- La4 O2 Sn3 Sr2 [I4/mmm]: MACE-MPA-0 (machine-learned potential) minimum optical phonon frequency ω_min at the Γ point (imaginary modes negative) 41.87 cm⁻¹
- Au2 In1 Pd1 [I-4m2]: PET-OMAD-S (machine-learned potential) minimum optical phonon frequency ω_min at the Γ point (imaginary modes negative) 81.25 cm⁻¹